Computed values

compound  case  theory  remark  result
hydroxylated (101) surface of α-cristobalite SiO2 with 4.9 single silanol groups nm⁻²  etch step (*O)2(*S)SiF + HCl(g) → (*O)(*S)SiClF + *OH (HCl breaking the Si-O back bond; S in place of one of the site's O neighbours), 1.63 nm² surface cell  transition-state theory on RPBE//r2SCAN+rVV10  r2SCAN+rVV10 missed its lab check on barriers  log10(rate/s⁻¹) per free site, from the gas at 1 Torr and 25 °C -24.7; log10(rate/s⁻¹) per free site, from the gas at 1 Torr and 250 °C -13.1; log10(rate/s⁻¹) per free site, from the gas at 1 Torr and 600 °C -6.8
Si(100)-(2×1), with one H on each dimer atom  etch step (*Si)2(*SiH)SiH + NH3(g) → (*Si)2SiH(NH2) + *SiH2 (NH3 breaking the Si-Si dimer bond), 1.18 nm² cell  transition-state theory on rev-vdW-DF2//r2SCAN+rVV10  r2SCAN+rVV10 missed its lab check on barriers  log10(rate/s⁻¹) per free site, from the gas at 1 Torr and 25 °C -10.5; log10(rate/s⁻¹) per free site, from the gas at 1 Torr and 250 °C -4.7; log10(rate/s⁻¹) per free site, from the gas at 1 Torr and 600 °C -1.5; log10 of the rate constant (s⁻¹) from the adsorbed state at 25 °C -3.7; log10 of the rate constant (s⁻¹) from the adsorbed state at 250 °C 3.0